Calculated properties

compound	case	functional	remark	frozen-atom removal energy (to take neutral Hf far away with every atom frozen) [eV]
non-crystalline HfO2 bearing 6.7 OH nm⁻², then with Cl in place of OH at 1.7 nm⁻²	recoil ejection of Hf from the surface, kick along the outward normal to Hf, 6 Hf-O and 1 Hf-Cl bonds to the surface, 3.57 Å below the highest atom, 1.19 nm² cell at 0 K	DFT (r2SCAN)	not checked against measurements; a learned potential made the glass	24.89